DFT results

## HfTi2Ni2Pd2As4 in Pm
r²SCAN results
first-neighbor distance r(Ni–As): 2.34 Å
first-neighbor distance r(Pd–As): 2.49 Å
first-neighbor distance r(Ti–As): 2.49 Å
first-neighbor distance r(Hf–As): 2.70 Å

## NbHTeSe in R3m
r²SCAN+rVV10 results
first-neighbor distance r(Nb–H): 2.03 Å
first-neighbor distance r(Nb–Se): 2.65 Å
first-neighbor distance r(H–Te): 2.77 Å

## Pb2MnInBr8 in P2/m
r²SCAN+U+rVV10 results
first-neighbor distance r(Mn–Br): 2.70 Å
first-neighbor distance r(In–Br): 2.85 Å
first-neighbor distance r(Pb–Br): 2.99 Å

## GdCdSn2 in P4/mmm
r²SCAN results
first-neighbor distance r(Cd–Sn): 3.25 Å
first-neighbor distance r(Gd–Sn): 3.25 Å

## Sc2Zn6Ge3 in P-62m
r²SCAN results
first-neighbor distance r(Zn–Ge): 2.40 Å
first-neighbor distance r(Sc–Ge): 2.99 Å

## Ta4W3Mo in Pmmm
r²SCAN results
first-neighbor distance r(Ta–Mo): 2.78 Å
first-neighbor distance r(Ta–W): 2.79 Å

## Ta3WRu2 in P4/mmm
r²SCAN results
first-neighbor distance r(Ta–Ru): 2.72 Å
first-neighbor distance r(Ta–W): 2.74 Å

## Ca2YOsO6 in P2_1/c
r²SCAN results
first-neighbor distance r(Os–O): 1.96 Å
first-neighbor distance r(Y–O): 2.22 Å
first-neighbor distance r(Ca–O): 2.34 Å

## LaNiCuSn2 in P4/nmm
r²SCAN results
first-neighbor distance r(Ni–Sn): 2.53 Å
first-neighbor distance r(Cu–Sn): 2.64 Å
first-neighbor distance r(La–Sn): 3.36 Å

## C14H10F6N2 in P-1
r²SCAN+rVV10 results
first-neighbor distance r(C–H): 1.08 Å
first-neighbor distance r(C–N): 1.15 Å
distance between nearest carbon atoms: 1.34 Å
first-neighbor distance r(C–F): 1.34 Å

## Ta3Si2 in P4/mbm
r²SCAN results
distance between nearest silicon atoms: 2.42 Å
first-neighbor distance r(Ta–Si): 2.58 Å

## IrB in Cmcm
r²SCAN results
first-neighbor distance r(Ir–B): 2.10 Å